PBEsol run on FeW3 [Fm-3m], (110) surface, 4.4 Å film finished: mean distance to the nearest neighbour = 2.491 Å, distance between the film's outermost nuclei = 2.245 Å, shortest distance between two atoms = 2.472 Å
r2SCAN run on (10-10)-oriented PdSi2Y3Zn3 surface [P-62m, no. 189], film thickness 5.9 Å finished: mean distance to the nearest neighbour = 2.704 Å, distance between the film's outermost nuclei = 4.860 Å, shortest distance between two atoms = 2.569 Å
PBEsol run on zirconium disulfide (ZrS2), (001)-oriented film, t ≈ 13 Å, outermost S atoms replaced with Te finished: mean distance to the nearest neighbour = 2.533 Å, height between the outermost atoms = 11.99 Å, distance from a replaced site to the nearest atom of the rest of the film = 2.845 Å
r2SCAN run on (100)-oriented SnV2 surface [I4/mmm, no. 139], film thickness 6.5 Å finished: mean distance to the nearest neighbour = 2.504 Å, distance between the film's outermost nuclei = 5.258 Å, shortest distance between two atoms = 2.401 Å